crystal & symmetry & method & remark & formation energy referenced to the I4mm phases of WMo$_{2}$Co$_{2}$ and WMo$_{2}$Ru$_{2}$ [meV per atom] \\
\hline
Co3 Mo4 Ru1 W2 & Amm2, no. 38 & GGA-PBEsol & doubtful: the cell and its end members may not have kept one structure & -1.885 \\
Co1 Mo2 Ru1 W1 & Fmm2, no. 42 & AM05 & doubtful: it includes the strain energy of another functional's geometry & -32.09 \\